Calculated properties

1. (2×1) dimer reconstruction of silicon (100) bearing one chemisorbed hydrogen atom on each dimer atom, reaction Si-H* + PCl3 → Si-PCl2* + HCl (ligand exchange on a hydrogen-ended surface), 1.18 nm² surface cell: r2SCAN+rVV10 (remark: its k-points omit Γ, so the gap may be too wide) calculated thin-slab band gap with surface states for the starting surface 1.69 eV, calculated E$_{gap}$ (thin slab, incl. surface states, TS) 1.16 eV, calculated E$_{LUMO}$ − E$_{HOMO}$ of the thin slab after the step (surface states counted, any volatile product removed) 1.69 eV
2. H-terminated Ge(111) (one H per surface Ge atom), etch step (*Ge)3Ge(OH) + H2O(g) + H2O(g) → (*Ge)2Ge(OH)2 + *GeH + H2O(g) (H2O breaking the Ge-Ge back bond, with a second H2O as the proton's relay), 1.25 nm² supercell: HSE06-D3(BJ)//r2SCAN+rVV10 (remark: its k-points omit Γ, so the gap may be too wide) calculated electronic band gap of the thin slab prior to the step, with surface states included 1.82 eV, pre-reaction highest occupied energy level of the slab with respect to vacuum -4.94 eV, slab LUMO energy vs. vacuum before the reaction step -3.12 eV, calculated electronic gap of the thin slab model at the TS geometry, counting surface states 1.78 eV, calculated post-step slab gap (thin slab, incl. surface states, free of gaseous products) 1.88 eV, E$_{HOMO}$ of the reacted slab (E$_{vac}$ = 0, any gas product removed) -5.04 eV
3. low-cristobalite SiO$_2$(101) carrying 4.9 single (Q³) SiOH groups per 100 Å², reaction Y-O-H* + SiMe3(NMe2) → Y-O-SiMe3* + HNMe2 (next cycle's ligand exchange; following O-H* + YCp3 → O-Y(C5H5)2* + CpH and then O-Y(C5H5)2* + H2O → O-Y(C5H5)(OH)* + CpH and then O-Y(C5H5)(OH)* + H2O → O-Y(OH)2* + CpH; the grafted Y is bonded to three O and one OH of the surface), 1.63 nm² surface cell: HSE06-D3(BJ)//r2SCAN+rVV10 (remark: a surface group had already gained or lost an atom, unlike in the equation; the reference surface relaxed to a lower form; the starting fragment isn't quite the equation's) calculated thin-slab band gap with surface states for the starting surface 6.19 eV, vacuum-aligned highest occupied eigenvalue of the initial slab -7.60 eV, energy of the slab's lowest unoccupied state relative to the vacuum level before reaction -1.41 eV, calculated E$_{LUMO}$ − E$_{HOMO}$ of the thin slab after the step (surface states counted, any volatile product removed) 6.08 eV, post-reaction HOMO level of the slab relative to E$_{vac}$ (any gaseous by-product removed) -7.36 eV, vacuum-aligned lowest empty level of the slab after reaction and purge of any gaseous product -1.28 eV